Calculated properties

At the RPBE level, Mn diffusion along the Σ5 (310)[001] symmetric tilt grain boundary in fcc Ir (remark: the same calculation in r2SCAN missed its lab check) shows a Q along [1-30] (formation + migration) of 2.02 eV.
At the DFT (PBEsol) level, Ta diffusion along the coincidence interface of Mo(001) with TiN(001) (surface cell ratio 8:9, misorientation 45°, ε1 = -0.7% and ε2 = -0.7% in TiN) (remark: the same calculation in r2SCAN missed its lab check; an idealized interface) shows a Q along [010] (formation + migration) of 2.82 eV and a Q along [-100] (formation + migration) of 2.82 eV.
According to DFT (PBEsol), grain boundary diffusion of Mo in bcc W along the Σ3(112)[1-10] symmetric tilt boundary (remark: the same calculation in r2SCAN missed its lab check) has a Q along [1-10] (formation + migration) of 4.68 eV, a Q along [11-1] (formation + migration) of 4.43 eV, an activation energy in the easiest direction minus the bulk value of -0.67 eV and an activation energy in the easiest direction minus the bulk value, plus the segregation energy of -0.71 eV.
At the DFT (PBEsol) level, Mg diffusion along the [1-100] symmetric tilt boundary with a (11-22) boundary plane in hcp Ru (remark: the same calculation in r2SCAN missed its lab check) shows a Q along [1-100] (formation + migration) of 4.42 eV, a Q along [11-2-3] (formation + migration) of 3.85 eV, an activation energy in the easiest direction minus the bulk value of -1.31 eV and an activation energy in the easiest direction minus the bulk value, plus the segregation energy of -1.81 eV.
At the DFT (r2SCAN) level, Ti diffusion along the Σ11 (113)[1-10] symmetric tilt grain boundary in bcc Mo (remark: this method missed its lab check) shows a Q along [1-10] (formation + migration) of 2.68 eV, a Q along [33-2] (formation + migration) of 2.93 eV, an activation energy in the easiest direction minus the bulk value of -1.88 eV and an activation energy in the easiest direction minus the bulk value, plus the segregation energy of -2.16 eV.
At the DFT (r2SCAN) level, Ti diffusion along the coincidence interface of Cu(111) with bcc Ta(110) (surface cell ratio 14:10, misorientation 10.2°, Ta strain ε1 = 3.1%, ε2 = -2.7%) (remark: this method missed its lab check; an idealized interface) shows a Q along [-101] (formation + migration) of 1.61 eV, a Q along [1-21] (formation + migration) of 1.61 eV, an activation energy in the easiest direction minus the bulk value of -0.26 eV and an activation energy in the easiest direction minus the bulk value, plus the segregation energy of -0.59 eV.
At the DFT (PBEsol) level, transgranular (lattice) diffusion of C in fcc Cu (remark: the same calculation in r2SCAN missed its lab check) shows an overall diffusion activation energy (migration plus any defect formation) of 1.20 eV.
At the RPBE level, H migration along the N-terminated Ir(111)/TiN(111) coincidence interface (surface cell ratio 16:13, misorientation 13.9°, ε1 = 0.8% and ε2 = 0.8% in TiN) (remark: the same calculation in r2SCAN missed its lab check; an idealized interface) shows a Q along [-101] (formation + migration) of 0.81 eV, a Q along [1-21] (formation + migration) of 0.81 eV, an activation energy in the easiest direction minus the bulk value of 0.49 eV and an activation energy in the easiest direction minus the bulk value, plus the segregation energy of -0.52 eV.
At the DFT (r2SCAN) level, Zr diffusion along the Σ11 (113)[1-10] symmetric tilt grain boundary in fcc Al (remark: this method missed its lab check) shows a Q along [1-10] (formation + migration) of 1.52 eV, a Q along [33-2] (formation + migration) of 2.00 eV, an activation energy in the easiest direction minus the bulk value of -0.39 eV and an activation energy in the easiest direction minus the bulk value, plus the segregation energy of -0.85 eV.
According to DFT (r2SCAN), N diffusion along the coincidence interface of Ru(0001) with Ti(0001) (surface cell ratio 16:13, misorientation 13.9°, Ti strain ε1 = 2.2%, ε2 = 2.2%) (remark: this method missed its lab check; an idealized interface; the defect probably lies lower away from the interface) has a Q along [2-1-10] (formation + migration) of 0.44 eV, a Q along [01-10] (formation + migration) of 0.44 eV, an activation energy in the easiest direction minus the bulk value of -0.56 eV and an activation energy in the easiest direction minus the bulk value, plus the segregation energy of -4.48 eV.
According to RPBE, Hf migration along the N-terminated Cu(111)/TiN(111) coincidence interface (surface cell ratio 4:3, misorientation 30°, ε1 = -2.4% and ε2 = -2.4% in TiN) (remark: the same calculation in r2SCAN missed its lab check; an idealized interface) has a Q along [-101] (formation + migration) of 3.58 eV and a Q along [1-21] (formation + migration) of 3.58 eV.
According to DFT (PBEsol), N diffusion along the coincidence interface of Rh(111) with O-terminated α-quartz SiO2(0001) (surface cell ratio 13:4, misorientation 13.9°, ε1 = -1.5% and ε2 = -1.5% in SiO2) (remark: the same calculation in r2SCAN missed its lab check; an idealized interface; some host atoms leave their sites in the lowest form) has a Q along [-101] (formation + migration) of 0.90 eV, a Q along [1-21] (formation + migration) of 0.90 eV, an activation energy in the easiest direction minus the bulk value of -0.50 eV and an activation energy in the easiest direction minus the bulk value, plus the segregation energy of -1.32 eV.
According to RPBE, diffusion of Se along the fcc Ag Σ5 (210)[001] symmetric tilt GB (remark: the same calculation in r2SCAN missed its lab check) has a Q along [001] (formation + migration) of 0.62 eV and a Q along [1-20] (formation + migration) of 0.61 eV.
At the RPBE level, diffusion of Ga along the fcc Rh Σ5 (310)[001] symmetric tilt GB (remark: the same calculation in r2SCAN missed its lab check) shows a Q along [1-30] (formation + migration) of 1.42 eV.
According to DFT (r2SCAN), H diffusion along the coincidence interface of Mo(110) with N-terminated wurtzite AlN(000-1) (matched at 6:5 surface cells, rotated by 19.5°, AlN strained by 1.4% and -0.6%) (remark: this method missed its lab check; an idealized interface) has a Q along [-111] (formation + migration) of 0.71 eV, a Q along [1-12] (formation + migration) of 0.71 eV, an activation energy in the easiest direction minus the bulk value of 0.54 eV and an activation energy in the easiest direction minus the bulk value, plus the segregation energy of -0.03 eV.
According to RPBE, Ta diffusion along the coincidence interface of Ru(0001) with Ti-terminated TiN(111) (surface cell ratio 16:13, misorientation 13.9°, ε1 = 0.3% and ε2 = 0.3% in TiN) (remark: the same calculation in r2SCAN missed its lab check; an idealized interface) has a Q along [2-1-10] (formation + migration) of 3.98 eV, a Q along [01-10] (formation + migration) of 3.98 eV, an activation energy in the easiest direction minus the bulk value of -0.77 eV and an activation energy in the easiest direction minus the bulk value, plus the segregation energy of -0.93 eV.
At the DFT (PBEsol) level, Ti diffusion along the coincidence interface of Rh(111) with Ti-terminated TiN(111) (surface cell ratio 16:13, misorientation 13.9°, ε1 = -0.4% and ε2 = -0.4% in TiN) (remark: the same calculation in r2SCAN missed its lab check; an idealized interface; metastable, as the host can rebuild around the defect) shows a Q along [-101] (formation + migration) of 3.54 eV, a Q along [1-21] (formation + migration) of 3.54 eV, an activation energy in the easiest direction minus the bulk value of -0.54 eV and an activation energy in the easiest direction minus the bulk value, plus the segregation energy of -0.43 eV.
According to DFT (PBEsol), diffusion of Zr along the Cu(111)–TaN(0001) coincidence boundary, with Ta-terminated WC-type TaN (surface cell ratio 4:3, misorientation 30°, ε1 = -0.6% and ε2 = -0.6% in TaN) (remark: the same calculation in r2SCAN missed its lab check; an idealized interface) has a Q along [-101] (formation + migration) of 0.99 eV, a Q along [1-21] (formation + migration) of 0.99 eV, an activation energy in the easiest direction minus the bulk value of -0.68 eV and an activation energy in the easiest direction minus the bulk value, plus the segregation energy of -0.87 eV.
According to rev-vdW-DF2, Al diffusion along the coincidence interface of Cu(111) with two sheets of 2H-MoS2 (surface cell ratio 19:12, misorientation 6.6°, ε1 = -0.2% and ε2 = -0.2% in MoS2) (remark: the same calculation in r2SCAN missed its lab check; an idealized interface) has a Q along [-101] (formation + migration) of 1.44 eV, a Q along [1-21] (formation + migration) of 1.44 eV, an activation energy in the easiest direction minus the bulk value of -0.33 eV and an activation energy in the easiest direction minus the bulk value, plus the segregation energy of -0.25 eV.
According to DFT (r2SCAN), Si diffusion along the coincident-site Rh(111)/Al2O3(0001) heterointerface (Al-terminated α-Al2O3) (surface cell ratio 3:1, misorientation 30°, ε1 = -2.2% and ε2 = -2.2% in Al2O3) (remark: this method missed its lab check; an idealized interface; the cell's two interfaces act on each other across the thin layer) has a Q along [-101] (formation + migration) of 2.15 eV, a Q along [1-21] (formation + migration) of 2.15 eV, an activation energy in the easiest direction minus the bulk value of -0.70 eV and an activation energy in the easiest direction minus the bulk value, plus the segregation energy of -1.13 eV.
According to DFT (PBEsol), C diffusion along the coincidence interface of Cu(111) with N-terminated wurtzite AlN(000-1) (surface cell ratio 13:9, misorientation 13.9°, ε1 = -2.2% and ε2 = -2.2% in AlN) (remark: the same calculation in r2SCAN missed its lab check; an idealized interface; the cell's two interfaces act on each other across the thin layer) has a Q along [-101] (formation + migration) of 0.67 eV, a Q along [1-21] (formation + migration) of 0.67 eV, an activation energy in the easiest direction minus the bulk value of -0.53 eV and an activation energy in the easiest direction minus the bulk value, plus the segregation energy of -1.10 eV.
At the RPBE level, transgranular (lattice) diffusion of C in fcc Au (remark: the same calculation in r2SCAN missed its lab check) shows an overall diffusion activation energy (migration plus any defect formation) of 0.49 eV.
According to DFT (PBEsol), C interface diffusion at the Cu(111) ∥ β-Si3N4(0001) CSL interface (surface cell ratio 9:1, misorientation 0°, ε1 = -0.3% and ε2 = -0.3% in Si3N4) (remark: the same calculation in r2SCAN missed its lab check; an idealized interface) has a Q along [-101] (formation + migration) of 1.62 eV, a Q along [1-21] (formation + migration) of 1.62 eV, an activation energy in the easiest direction minus the bulk value of 0.42 eV and an activation energy in the easiest direction minus the bulk value, plus the segregation energy of -0.57 eV.
At the DFT (r2SCAN) level, Mg diffusion along the coincidence interface of Cu(111) with O-terminated α-quartz SiO2(0001) (matched at 4:1 surface cells, rotated by 0°, SiO2 strained by 2.8% and 2.8%) (remark: this method missed its lab check; an idealized interface; the defect probably lies lower away from the interface) shows a Q along [-101] (formation + migration) of 1.67 eV.